Simulation summary

We ran AM05 on HfTiV2O8 (space group #1) (remark: doubtful: it includes the strain energy of another functional's geometry) and found that its mixing energy relative to HfVO4 and TiVO4 in the Pc structure is 18.32 meV/atom.